DFT results

Rb3KAu2Sb2 (space group Pm), neutral Rb-on-K antisite, 32-atom cell
functional: r²SCAN
mean outward shift of the defect site's first shell of neighbours: 0.019 Å
largest shift of a host atom: 0.134 Å